First-principles data

rev-vdW-DF2//r2SCAN+rVV10 run on α-cristobalite SiO₂(101) at a hydroxyl coverage of 4.9 nm⁻² (one OH per silanol Si), reaction O-Y(C5H5)2* + H2O → O-Y(C5H5)(OH)* + CpH (co-reactant's ligand exchange; following O-H* + YCp3 → O-Y(C5H5)2* + CpH; the grafted Y is bonded to one O and one OH of the surface), 1.63 nm² cell (remark: r2SCAN+rVV10 missed its lab check on barriers; the path ends above the lowest product, and the step's own rise may be far lower) finished: overall activation energy (maximum energy increase from any state to any later state, including desorption) = 1.66 eV